Calculated properties

Formula  System  Theory  Remark  net spin magnetisation per cell [μ_B]
C15 TaCo₂  Zr-for-Ta substitution (Zr_Ta), 1 of 8 replaced  DFT (PBE)  doubtful  5.742